Simulation summary

Formula, Space group, Case, Method, Remark, Result
Pb3SnTe2Se2, C2/m, -, GW (G0W0 from r²SCAN), -, calculated band gap 0.5 eV
NbNi7, P-6m2, "copper-for-nickel substitution (site 3 of 3), site fraction 1/21", MACE-MPA-0 (machine-learned potential), -, substitution energy 0.3 eV
Ca4Al2N, I41/amd, -, DFT (LDA), -, calculated band gap 0.0 eV
Nb3Ti3Ge2Si, P-62m, -, DFT-r2SCAN, -, volume 16 Å³/atom
TiNb2Si2, P4/mbm, "(101) surface, 9.2 Å film", DFT (LDA), -, calculated band gap 0.0 eV
Pt12Si3Ge, P-42m, -, HSE12s, -, volume 15 Å³/atom
Cs2HgF6, Fm-3m, "neutral F vacancy, 36-atom cell, from the pure elements", PET-MAD-S 1.6 (machine-learned potential), -, formation energy 0.7 eV
Co3PtNi2, C2/m, "(110) face, slab thickness = 9.7 Å", HSE12s, -, work function 4.3 eV
Sc2AgGa, P4/mmm, "zinc-for-gallium substitution, site fraction 1/8", DFT-r2SCAN, -, lattice constant a 3.334 Å; lattice constant c 6.944 Å; mean distance from the doped site to its 8 nearest neighbours 2.909 Å; change in volume per atom -0.063 %
Hf3PdNiCuAl3, P-6, -, PET-OMat-S (machine-learned potential), -, elastic constant C44 83.69 GPa; highest zone-centre vibration of the computed cell 333.4 cm⁻¹; Poisson's ratio (Hill average) 0.310; longitudinal speed of sound in a polycrystal 4.636 km/s; transverse speed of sound in a polycrystal 2.432 km/s; elastic Debye temperature 317.9 K
Hf4MoPd, P4/mmm, "(110) face, slab thickness = 4.7 Å", optB88-vdW, doubtful, density of states within about 0.2 eV of the Fermi level 1.113 states/eV per atom
TiCrC2, P63/mmc, "nitrogen-for-carbon substitution, site fraction 1/16", DFT-HSE06, doubtful: it includes the strain energy of another functional's geometry, substitution energy -1.1 eV
L12 TaRh3, -, "silver-for-tantalum substitution, site fraction 1/8", DFT-r2SCAN, -, density of states within about 0.4 eV of the Fermi level 0.692 states/eV per atom
YHfPt6, P4/mmm, "neutral yttrium vacancy defect, 32-atom supercell, elemental reference states", DFT-r2SCAN, -, formation energy 5.6 eV
Ta2NbWC2, P3m1, -, DFT-PBEsol, -, formation energy -0.5 eV/atom
Ru2Co, P-3m1, -, DFT (LDA), -, volume 12 Å³/atom
Ba2Nb5O9, P4/mmm, "calcium-for-barium substitution, site fraction 1/4", DFT-r2SCAN, -, density of states within about 0.4 eV of the Fermi level 0.167 states/eV per atom
Sc2InAl2N5, Imm2, "neutral indium-on-aluminum antisite defect (site 1 of 2), 50-atom supercell, elemental reference states", MACE-MPA-0 (machine-learned potential), -, formation energy 3.1 eV
Ba2Al7Ge, P-4m2, "tin-for-aluminum substitution (site 3 of 5), site fraction 1/28", DFT-r2SCAN, -, lattice constant a 4.656 Å; lattice constant c 11.01 Å; mean distance from the doped site to its 4 nearest neighbours 2.762 Å; change in volume per atom 0.962 %
MnCo5Ga6, Immm, "neutral manganese-on-cobalt antisite defect (site 1 of 3), calculated in a cell of 24 atoms", DFT-PBEsol, -, mean outward shift of the defect site's first shell of neighbours 0.032 Å; largest shift of a host atom 0.082 Å
Mg2ZrAg2Ga2, C2/m, -, DFT-r2SCAN, doubtful, refractive index at 589 nm 3.538
Sr2ScZrO6, P21/c, "(010) face, slab thickness = 5.8 Å", HISS, -, density of states within about 0.2 eV of the Fermi level 0.562 states/eV per atom
MgHfRhGa, F-43m, "neutral gallium vacancy defect, 32-atom supercell, elemental reference states", DFT-HSE06, doubtful: it includes the strain energy of another functional's geometry, formation energy 1.1 eV
Cd2HgTe3, Cmc21, "(110) surface, 13.8 Å film", r²SCAN+rVV10, -, electron affinity 4.0 eV
AgVO3, Im-3, -, DFT-HSE06, "doubtful: the average over energy may be far from the value at the Fermi level itself, and can even change the other way", density of states within about 0.4 eV of the Fermi level 0.122 states/eV per atom
Ti4NbCN4, R-3m, "neutral titanium vacancy defect (next to 3 C and 3 N), 40-atom supercell, elemental reference states", r²SCAN+SOC, doubtful: it includes the strain energy of another functional's geometry, formation energy 5.3 eV
Ru8GeSi7, P4/mmm, "neutral Si vacancy (site 5 of 5), 32-atom cell, from the pure elements", DFT-PBEsol, -, formation energy 1.8 eV
Zr3N2, R-3c, "(0001) face, slab thickness = 10.4 Å", PET-MAD-S 1.6 (machine-learned potential), -, surface energy 2.6 J/m2
Ba2UCoO6, Fm-3m, -, DFT-r2SCAN, -, formation energy -2.9 eV/atom
Fr2TlRhF6, Fm-3m, "(110) face, slab thickness = 13.1 Å", DFT-HSE06, -, electron affinity 2.3 eV
CaNbRh, P4/nmm, -, DFT-r2SCAN, -, lattice constant a 3.229 Å; lattice constant c 12.37 Å
Ag8Ga, I4/mmm, "neutral interstitial hydrogen atom, calculated in a cell of 27 atoms", DFT (LDA), -, density of states within about 0.4 eV of the Fermi level 0.260 states/eV per atom